DFT results

| Compound | Symmetry | Theory | Energy of formation [eV per atom] |
|---|---|---|---|
| orthorhombic Br1 S1 Sb1 | Pnma, No. 62 | HSE06+D3 | -0.49 |
| tetragonal As2 Ba1 Li2 | I4/mmm, No. 139 | r²SCAN | -1.03 |
| tetragonal Cl4 Si1 | I41/amd, No. 141 | r²SCAN+rVV10 | -1.49 |
| cubic Al1 H6 K2 Na1 | Fm-3m, No. 225 | r²SCAN+rVV10 | -0.36 |
| tetragonal K4 Na2 O1 | I4/mmm, No. 139 | rev-vdW-DF2 | -0.47 |
| KNaO | F-43m | r²SCAN | -1.17 |
| Bi2(CN2)3 | R-3c | r²SCAN | 0.23 |
| Cs2TlSbCl6 | Fm-3m | HSE | -1.47 |
| hexagonal B1 Be1 Zr1 | P63/mmc, No. 194 | r²SCAN | -0.64 |
| hexagonal Cd1 Na1 P1 | P63mc, No. 186 | r²SCAN+rVV10 | -0.41 |
| Ca4Ga2N3H | P4mm | r²SCAN+rVV10 | -0.87 |
| LaPSeS3 | Pnnm | r²SCAN+rVV10 | -1.24 |
| cubic Br3 Cl4 Ga1 Te1 | P213, No. 198 | r²SCAN+D4 | -0.88 |
| rhombohedral F6 Mg1 Po1 | R-3, No. 148 | GGA-PBEsol | -2.69 |
| monoclinic I2 Sc1 Se2 Y1 | P21/m, No. 11 | vdW-DF-cx | -1.62 |
| hexagonal N1 Pd1 Sr1 | P63/mmc, No. 194 | r²SCAN | -0.16 |